DFT results

[HSE06] interstitial O atom in the vicinity of the a-Al2O3/a-In3GaZn2O8 interface, 3.6 Å into the amorphous Al2O3 from interface 1, bonded to 1 Al + 1 In + 1 O at charge +1, bonded to 3 Al at charge -2 (remark: one site in one model; the glass itself may hold the carrier; its depth differs with its charge; this method missed its lab check; includes rebonding): vertical CTL (+1 → 0) referenced to the VBM of a-In3GaZn2O8 = 2.59 eV, structural relaxation energy after vertical charging, q = +1 to q = 0 = 1.77 eV, ΔQ (+1/0) = 9.5 amu^½ Å